[Boltzmann equation in PET-OMat, on a structure that the potential relaxed and DFT didn't] Lu3Ni2Sb3O14 (C2), temperature: 300: mean lattice thermal conductivity at 300 K by the Boltzmann equation in a learned potential = 1.42 W/(m K), lattice thermal conductivity in its best direction at 300 K by the Boltzmann equation in a learned potential = 1.59 W/(m K), lattice thermal conductivity in its worst direction at 300 K by the Boltzmann equation in a learned potential = 1.33 W/(m K), ratio of the best direction's lattice thermal conductivity to the worst's at 300 K by the Boltzmann equation in a learned potential = 1.20, mean lattice thermal conductivity with one isotope of each element at 300 K by the Boltzmann equation in a learned potential = 1.42 W/(m K), mean width of the phonons, as a share of their frequency, at 300 K by the Boltzmann equation in a learned potential = 7.53 %
[Boltzmann equation in PET-MAD, on a structure that the potential relaxed and DFT didn't] Pd2PtS3 (P-4m2), temperature: 300: mean lattice thermal conductivity at 300 K by the Boltzmann equation in a learned potential = 30.63 W/(m K), lattice thermal conductivity in its best direction at 300 K by the Boltzmann equation in a learned potential = 36.64 W/(m K), lattice thermal conductivity in its worst direction at 300 K by the Boltzmann equation in a learned potential = 18.61 W/(m K), ratio of the best direction's lattice thermal conductivity to the worst's at 300 K by the Boltzmann equation in a learned potential = 1.97, mean lattice thermal conductivity with one isotope of each element at 300 K by the Boltzmann equation in a learned potential = 32.82 W/(m K), mean width of the phonons, as a share of their frequency, at 300 K by the Boltzmann equation in a learned potential = 0.36 %
[Boltzmann equation in PET-MAD, on a structure that the potential relaxed and DFT didn't] CaRh2O4 (P2_1/m), temperature: 300: mean lattice thermal conductivity at 300 K by the Boltzmann equation in a learned potential = 24.29 W/(m K), lattice thermal conductivity in its best direction at 300 K by the Boltzmann equation in a learned potential = 32.80 W/(m K), lattice thermal conductivity in its worst direction at 300 K by the Boltzmann equation in a learned potential = 10.11 W/(m K), ratio of the best direction's lattice thermal conductivity to the worst's at 300 K by the Boltzmann equation in a learned potential = 3.25, mean lattice thermal conductivity with one isotope of each element at 300 K by the Boltzmann equation in a learned potential = 24.60 W/(m K), mean width of the phonons, as a share of their frequency, at 300 K by the Boltzmann equation in a learned potential = 0.60 %
[Boltzmann equation in PET-MAD, on a structure that the potential relaxed and DFT didn't] Ba4Al6O12Te (I-43m), temperature: 300: mean lattice thermal conductivity at 300 K by the Boltzmann equation in a learned potential = 3.41 W/(m K), lattice thermal conductivity in its best direction at 300 K by the Boltzmann equation in a learned potential = 3.41 W/(m K), lattice thermal conductivity in its worst direction at 300 K by the Boltzmann equation in a learned potential = 3.41 W/(m K), ratio of the best direction's lattice thermal conductivity to the worst's at 300 K by the Boltzmann equation in a learned potential = 1.00, mean lattice thermal conductivity with one isotope of each element at 300 K by the Boltzmann equation in a learned potential = 3.43 W/(m K), mean width of the phonons, as a share of their frequency, at 300 K by the Boltzmann equation in a learned potential = 1.60 %
[Boltzmann equation in PET-MAD, on a structure that the potential relaxed and DFT didn't] Ga2AlN3 (P6_3mc), temperature: 300: mean lattice thermal conductivity at 300 K by the Boltzmann equation in a learned potential = 146.45 W/(m K), lattice thermal conductivity in its best direction at 300 K by the Boltzmann equation in a learned potential = 167.01 W/(m K), lattice thermal conductivity in its worst direction at 300 K by the Boltzmann equation in a learned potential = 105.33 W/(m K), ratio of the best direction's lattice thermal conductivity to the worst's at 300 K by the Boltzmann equation in a learned potential = 1.59, mean lattice thermal conductivity with one isotope of each element at 300 K by the Boltzmann equation in a learned potential = 160.91 W/(m K), mean width of the phonons, as a share of their frequency, at 300 K by the Boltzmann equation in a learned potential = 0.26 %
[Boltzmann equation in PET-MAD, on a structure that the potential relaxed and DFT didn't] Cs3AlBi2 (P2_1/c), temperature: 300: mean lattice thermal conductivity at 300 K by the Boltzmann equation in a learned potential = 0.19 W/(m K), lattice thermal conductivity in its best direction at 300 K by the Boltzmann equation in a learned potential = 0.21 W/(m K), lattice thermal conductivity in its worst direction at 300 K by the Boltzmann equation in a learned potential = 0.18 W/(m K), ratio of the best direction's lattice thermal conductivity to the worst's at 300 K by the Boltzmann equation in a learned potential = 1.18, mean lattice thermal conductivity with one isotope of each element at 300 K by the Boltzmann equation in a learned potential = 0.19 W/(m K), mean width of the phonons, as a share of their frequency, at 300 K by the Boltzmann equation in a learned potential = 4.67 %
[Boltzmann equation in PET-OMat, on a structure that the potential relaxed and DFT didn't] NiAl2GeO6 (R3), temperature: 300: mean lattice thermal conductivity at 300 K by the Boltzmann equation in a learned potential = 14.85 W/(m K), lattice thermal conductivity in its best direction at 300 K by the Boltzmann equation in a learned potential = 16.78 W/(m K), lattice thermal conductivity in its worst direction at 300 K by the Boltzmann equation in a learned potential = 13.89 W/(m K), ratio of the best direction's lattice thermal conductivity to the worst's at 300 K by the Boltzmann equation in a learned potential = 1.21, mean lattice thermal conductivity with one isotope of each element at 300 K by the Boltzmann equation in a learned potential = 15.11 W/(m K), mean width of the phonons, as a share of their frequency, at 300 K by the Boltzmann equation in a learned potential = 1.24 %
[Boltzmann equation in PET-MAD, on a structure that the potential relaxed and DFT didn't] HgBe3Te4 (P-4m2), temperature: 300: mean lattice thermal conductivity at 300 K by the Boltzmann equation in a learned potential = 4.68 W/(m K), lattice thermal conductivity in its best direction at 300 K by the Boltzmann equation in a learned potential = 5.97 W/(m K), lattice thermal conductivity in its worst direction at 300 K by the Boltzmann equation in a learned potential = 2.08 W/(m K), ratio of the best direction's lattice thermal conductivity to the worst's at 300 K by the Boltzmann equation in a learned potential = 2.87, mean lattice thermal conductivity with one isotope of each element at 300 K by the Boltzmann equation in a learned potential = 4.89 W/(m K), mean width of the phonons, as a share of their frequency, at 300 K by the Boltzmann equation in a learned potential = 1.31 %
[Boltzmann equation in PET-OMat, on a structure that the potential relaxed and DFT didn't] NiB4O7 (Cmcm), temperature: 300: mean lattice thermal conductivity at 300 K by the Boltzmann equation in a learned potential = 26.35 W/(m K), lattice thermal conductivity in its best direction at 300 K by the Boltzmann equation in a learned potential = 27.30 W/(m K), lattice thermal conductivity in its worst direction at 300 K by the Boltzmann equation in a learned potential = 25.56 W/(m K), ratio of the best direction's lattice thermal conductivity to the worst's at 300 K by the Boltzmann equation in a learned potential = 1.07, mean lattice thermal conductivity with one isotope of each element at 300 K by the Boltzmann equation in a learned potential = 27.17 W/(m K), mean width of the phonons, as a share of their frequency, at 300 K by the Boltzmann equation in a learned potential = 0.72 %
[Boltzmann equation in PET-MAD, on a structure that the potential relaxed and DFT didn't] ZnInAl3As4Se (R3m), temperature: 300: mean lattice thermal conductivity at 300 K by the Boltzmann equation in a learned potential = 15.78 W/(m K), lattice thermal conductivity in its best direction at 300 K by the Boltzmann equation in a learned potential = 19.53 W/(m K), lattice thermal conductivity in its worst direction at 300 K by the Boltzmann equation in a learned potential = 8.28 W/(m K), ratio of the best direction's lattice thermal conductivity to the worst's at 300 K by the Boltzmann equation in a learned potential = 2.36, mean lattice thermal conductivity with one isotope of each element at 300 K by the Boltzmann equation in a learned potential = 15.93 W/(m K), mean width of the phonons, as a share of their frequency, at 300 K by the Boltzmann equation in a learned potential = 0.73 %
[Boltzmann equation in PET-MAD, on a structure that the potential relaxed and DFT didn't] YCuZnP2 (P3m1), temperature: 300: mean lattice thermal conductivity at 300 K by the Boltzmann equation in a learned potential = 5.08 W/(m K), lattice thermal conductivity in its best direction at 300 K by the Boltzmann equation in a learned potential = 5.96 W/(m K), lattice thermal conductivity in its worst direction at 300 K by the Boltzmann equation in a learned potential = 3.33 W/(m K), ratio of the best direction's lattice thermal conductivity to the worst's at 300 K by the Boltzmann equation in a learned potential = 1.79, mean lattice thermal conductivity with one isotope of each element at 300 K by the Boltzmann equation in a learned potential = 5.17 W/(m K), mean width of the phonons, as a share of their frequency, at 300 K by the Boltzmann equation in a learned potential = 1.54 %
[Boltzmann equation in PET-MAD, on a structure that the potential relaxed and DFT didn't] MgNiO3 (R-3), temperature: 300: mean lattice thermal conductivity at 300 K by the Boltzmann equation in a learned potential = 23.45 W/(m K), lattice thermal conductivity in its best direction at 300 K by the Boltzmann equation in a learned potential = 25.85 W/(m K), lattice thermal conductivity in its worst direction at 300 K by the Boltzmann equation in a learned potential = 18.64 W/(m K), ratio of the best direction's lattice thermal conductivity to the worst's at 300 K by the Boltzmann equation in a learned potential = 1.39, mean lattice thermal conductivity with one isotope of each element at 300 K by the Boltzmann equation in a learned potential = 24.10 W/(m K), mean width of the phonons, as a share of their frequency, at 300 K by the Boltzmann equation in a learned potential = 0.74 %